DFT results

Te substituting for Sb (site 1 of 2) in CsRbCd2Sb2 (P4mm) (1 in 8) was studied in TM, where its average DOS within approximately ±0.4 eV of the Fermi level equals 0.111 states/eV per atom.
A vanadium-on-Sn substitution in hexagonal SnPt (sublattice concentration 1/16) was studied in r2SCAN+rVV10 (remark: doubtful: the run may have ended in a false, metastable or unconverged electronic or spin state), where its average DOS within approximately ±0.4 eV of the Fermi level equals 0.402 states/eV per atom, its DOS spin polarization near EF equals 14.28 %, its cell spin magnetic moment equals 2.337 μB and its largest on-site spin moment equals 2.182 μB.
Ga6NSb3As2 (Pm) was studied in HSE06, where its average DOS within approximately ±0.4 eV of the Fermi level equals 0.101 states/eV per atom.
Within r²SCAN, P substituting for As (site 2 of 3) in Sr2MgCu3As4 (P-4m2) (1 in 16) is found to have an average DOS within approximately ±0.4 eV of the Fermi level of 0.156 states/eV per atom.
MnPt5 (C2/m) was studied in OFR2 (remark: not the ground state), where its average DOS within approximately ±0.4 eV of the Fermi level equals 1.079 states/eV per atom, its DOS spin polarization near EF equals 20.95 % and its largest on-site spin moment equals 3.898 μB.
Within PBEsol, a neutral vacancy on the Hf sublattice in Bi2NiZr3Hf3 (No. 157) (calculated in a cell of 27 atoms) is found to have an average DOS within approximately ±0.4 eV of the Fermi level of 0.823 states/eV per atom.
Ca5Pd2Ge (Fmmm) was studied in PBEsol, where its average DOS within approximately ±0.4 eV of the Fermi level equals 0.530 states/eV per atom.
V substituting for Nb in Ti3NbGe8 (C222) (1 in 4) was studied in r2SCAN+SOC, where its average DOS within approximately ±0.4 eV of the Fermi level equals 0.318 states/eV per atom.
An In-on-Ti substitution in Pd3Ti2 (No. 12) (sublattice concentration 1/12) was studied in PBEsol, where its average DOS within approximately ±0.4 eV of the Fermi level equals 0.824 states/eV per atom.
Within HSE06, PtZrSe2Te2 (No. 164) is found to have an average DOS within approximately ±0.4 eV of the Fermi level of 0.208 states/eV per atom.
Within vdW-DF3-opt2, a Mo-on-Ta substitution in Ti3TaSi2Ge2 (No. 25) (sublattice concentration 1/4) is found to have an average DOS within approximately ±0.4 eV of the Fermi level of 0.590 states/eV per atom.
A Sr-on-La substitution in PdLaSi (No. 198) (sublattice concentration 1/8) was studied in r²SCAN, where its average DOS within approximately ±0.4 eV of the Fermi level equals 0.503 states/eV per atom.
Zr2Nb (P4/nmm) was studied in SG4, where its average DOS within approximately ±0.4 eV of the Fermi level equals 1.472 states/eV per atom.
Within HSE06, a neutral Y vacancy (8-fold site) in Y3PtZn2 (P-3m1) (36-atom cell) is found to have an average DOS within approximately ±0.4 eV of the Fermi level of 0.506 states/eV per atom.
Within AM05, Cu2YLa (No. 225) is found to have an average DOS within approximately ±0.4 eV of the Fermi level of 0.918 states/eV per atom.
Co substituting for Fe (site 4 of 5) in MnFe5Ni (R3m) (20% Co) was studied in LDA (remark: doubtful), where its average DOS within approximately ±0.4 eV of the Fermi level equals 1.547 states/eV per atom, its DOS spin polarization near EF equals -22.64 %, its cell spin magnetic moment equals 9.321 μB and its largest on-site spin moment equals 2.420 μB.
Within rev-vdW-DF2, a neutral vacancy on the Ca sublattice in AuCaSrSi3 (No. 69) (calculated in a cell of 24 atoms) is found to have an average DOS within approximately ±0.4 eV of the Fermi level of 0.298 states/eV per atom.
Ag substituting for Cu in MgCuO2 (Cmme) (1 in 8) was studied in BEEF-vdW, where its average DOS within approximately ±0.4 eV of the Fermi level equals 0.285 states/eV per atom.
A W-on-Mo substitution in Al2Mo3Ti3 (No. 155) (sublattice concentration 1/12) was studied in PBEsol, where its average DOS within approximately ±0.4 eV of the Fermi level equals 1.087 states/eV per atom.
An In-on-Nb substitution in NbSr2O4 (No. 139) (sublattice concentration 1/5) was studied in WC, where its average DOS within approximately ±0.4 eV of the Fermi level equals 0.266 states/eV per atom.
Neutral interstitial C in Pd6TaHf (No. 194) (calculated in a cell of 32 atoms) was studied in HSE06, where its average DOS within approximately ±0.4 eV of the Fermi level equals 0.240 states/eV per atom.
VMo3S3Se5 (No. 156) was studied in rVV10, where its average DOS within approximately ±0.4 eV of the Fermi level equals 0.246 states/eV per atom, its DOS spin polarization near EF equals -23.49 % and its largest on-site spin moment equals 0.741 μB.
A neutral vacancy on the Cu sublattice in Zn3Cu2Hf3 (No. 189) (calculated in a cell of 24 atoms) was studied in PBEsol, where its average DOS within approximately ±0.4 eV of the Fermi level equals 0.828 states/eV per atom.
BiTi (No. 198) was studied in WC, where its average DOS within approximately ±0.4 eV of the Fermi level equals 0.745 states/eV per atom.
ZnAuSr (No. 62) was studied in LDA, where its average DOS within approximately ±0.4 eV of the Fermi level equals 0.559 states/eV per atom.
A neutral vacancy on the Sc sublattice in ScCaSb (No. 129) (calculated in a cell of 24 atoms) was studied in OFR2, where its average DOS within approximately ±0.4 eV of the Fermi level equals 0.898 states/eV per atom.
A Fe-on-Ta substitution (7-fold site) in Ta3B4 (No. 71) (sublattice concentration 1/15) was studied in HISS, where its average DOS within approximately ±0.4 eV of the Fermi level equals 0.189 states/eV per atom, its DOS spin polarization near EF equals -8.81 %, its cell spin magnetic moment equals 3.525 μB and its largest on-site spin moment equals 3.262 μB.
A neutral vacancy on the Rb sublattice (next to 6 S) in Fe2Rb4S5 (No. 2) (calculated in a cell of 44 atoms) was studied in HSE06 (remark: not the ground state), where its average DOS within approximately ±0.4 eV of the Fermi level equals 0.105 states/eV per atom, its DOS spin polarization near EF equals 91.11 %, its cell spin magnetic moment equals 27 μB and its largest on-site spin moment equals 3.601 μB.
A Sb-on-Zn substitution (12-fold site) in Zn3Zr3N (No. 227) (sublattice concentration 1/12) was studied in HISS, where its average DOS within approximately ±0.4 eV of the Fermi level equals 0.465 states/eV per atom.
A Pd-on-Ni substitution (site 1 of 2) in Al2Ni3 (No. 43) (sublattice concentration 1/18) was studied in r2SCAN+rVV10, where its average DOS within approximately ±0.4 eV of the Fermi level equals 0.595 states/eV per atom.
Within vdW-DF2, Ga4CuAu3Sr2 (No. 21) is found to have an average DOS within approximately ±0.4 eV of the Fermi level of 0.469 states/eV per atom.
Within LDA, neutral interstitial B in Al8Fe4Ca (No. 12) (calculated in a cell of 26 atoms) is found to have an average DOS within approximately ±0.4 eV of the Fermi level of 0.551 states/eV per atom, a DOS spin polarization near EF of -32.25 %, a cell spin magnetic moment of 10.84 μB and a largest on-site spin moment of 1.535 μB.